| compound | symmetry | system | theory | remark | E_form [eV] |
|---|---|---|---|---|---|
| Fe3Ir | R-3m | neutral Ir vacancy, 32-atom cell, Fe-rich | vdW-DF-C09 | doubtful: it includes the strain energy of another functional's geometry | 2.78 |
| ordered CdSe0.625Te0.375 | Pm, #6 | neutral missing cadmium atom (V_{Cd}) (site 4 of 8), 32-atom cell, from the pure elements | PET-OMAD-S+D3(BJ) (machine-learned potential) | - | 2.39 |
| ordered Zr0.5Ti1.5CSe | P3m1, #156 | neutral selenium interstitial (Se_{i}), 32-atom cell, from the pure elements | r²SCAN+D3(BJ) | - | 6.44 |
| Ag1 Bi1 Sn1 | F-43m, #216 | neutral tin antisite on the silver site (Sn_{Ag}), 24-atom cell, from the pure elements | r2SCAN meta-GGA | - | 0.40 |
| Al2 Ca3 Pt7 | C2/m, #12 | neutral platinum antisite on the calcium site (Pt_{Ca}) (20-fold site), 36-atom cell, from the pure elements | HSE06 hybrid DFT | doubtful: it includes the strain energy of another functional's geometry | 2.17 |
| Pd5 Si1 | Cmcm, #63 | neutral missing palladium atom (V_{Pd}) (next to 11 Pd and 1 Si), 36-atom cell, Si-rich | HSE06 hybrid DFT | doubtful: it includes the strain energy of another functional's geometry | 0.45 |
| C3 Si2 Ta1 | Cm, #8 | neutral missing silicon atom (V_{Si}) (site 2 of 4), 36-atom cell, from the pure elements | r2SCAN meta-GGA | - | 2.58 |
| Ga1 Pt1 V1 | I4mm, #107 | neutral missing gallium atom (Va_{Ga}), 27-atom cell, from the pure elements | HSE06 hybrid DFT | doubtful: it includes the strain energy of another functional's geometry | 1.39 |